First-principles data

gas-phase reaction Mo(NtBu)2(NMe2)2 + H2O → Mo(NtBu)2(NMe2)(OH) + HNMe2 | transition-state theory on ωB97M-V//PBE0-D3(BJ) (remark: not checked against measurements; the barrier from the reactants' complex may be much higher) | log10 of the rate per molecule in s⁻¹ at a co-reactant partial pressure of 100 Pa and 200 °C: -0.2 | log10 of the rate per molecule in s⁻¹ at a co-reactant partial pressure of 100 Pa and 300 °C: 0.2 | log10 of the rate per molecule in s⁻¹ at a co-reactant partial pressure of 100 Pa and 400 °C: 0.4
gas-phase reaction Ge(OMe)4 + H2S → Ge(OMe)3(SH) + MeOH | transition-state theory on r²SCAN-D4//PBE0-D3(BJ) (remark: not checked against measurements; the barrier from the reactants' complex may be much higher) | log10 of the rate per molecule in s⁻¹ at a co-reactant partial pressure of 100 Pa and 200 °C: -3.8 | log10 of the rate per molecule in s⁻¹ at a co-reactant partial pressure of 100 Pa and 300 °C: -2.7 | log10 of the rate per molecule in s⁻¹ at a co-reactant partial pressure of 100 Pa and 400 °C: -1.9